Computed values

At the PBEsol on rescaled r2SCAN geometries level, the complex of two manganese atoms replacing two ruthenium atoms in Ru (ruthenium) (space group P6₃/mmc) (supercell of 96 sites, pair 3.78 Å apart on sites 3.79 Å apart with 4 host neighbours in common, moments aligned parallel) (remark: the same calculation in r2SCAN missed its lab check on indium's pairs in Cu and Ag; the functionals find different magnetic states) shows a binding energy (positive if they attract) of 0.002 eV.

At the PBEsol on rescaled r2SCAN geometries level, interstitial H paired with interstitial O in RuAl (ruthenium aluminide) (space group Pm-3m) (CsCl prototype, 108-site cell, d = 3.76 Å, non-overlapping host neighbour shells, H neighbours: 2 Ru + 2 Al, O neighbours: 2 Al + 2 Ru) (remark: not checked against measurements) shows a binding energy (positive if they attract) of -0.080 eV.

According to PBEsol on rescaled r2SCAN geometries, interstitial B paired with interstitial N in Mo (molybdenum) (space group Im-3m) (supercell: 108 sites, separation: 2.86 Å, shared host neighbors: 2, Mo neighbors: 6 for B, 6 for N) (remark: not checked against measurements; the interaction reaches far, so further shells and periodic images may matter) has a binding energy (positive if they attract) of 0.398 eV.

According to r2SCAN, the Al_Si–C_Ni pair with C off-center in NiSi (nickel monosilicide) (space group Pnma) (MnP prototype, 96 sites in the supercell, d = 2.02 Å, site distance 2.26 Å, common host neighbours: 1, 3 Si + 1 Ni around C) (remark: not checked against measurements; may include binding to the vacancy beside C; the interaction reaches far, so further shells and periodic images may matter) has a binding energy (positive if they attract) of 0.242 eV.

At the r2SCAN level, the Ti_Ir-H_i pair in Ir (iridium) (space group Fm-3m) (cell with 108 lattice sites, defect–defect distance 4.30 Å, 1 bridging host atom, H 6-fold coordinated to Ir) (remark: not checked against measurements) shows a binding energy (positive if they attract) of 0.038 eV.

According to r2SCAN, the Zr-S pair (Zr on Cu's site and S on Cu's site) in Cu (space group Fm-3m) (108-site supercell, 2.56 Å apart, on lattice sites 2.53 Å apart, sharing no host neighbours) (remark: this method missed its lab check on indium's pairs in Cu and Ag) has a binding energy (positive if they attract) of 0.501 eV.